DFT (PBEsol) predicts that CsKCa2Sb2 (P4mm) (fixed CsKCa2Bi2 cell) has a photon energy at which the absorption coefficient reaches 10 μm⁻¹ of 1.952 eV, a R(589 nm) of 34.65 %, a n(589 nm) of 3.714, an extinction coefficient at 589 nm of 0.714, a n(193 nm) of 0.933 and an extinction coefficient at 193 nm of 1.037.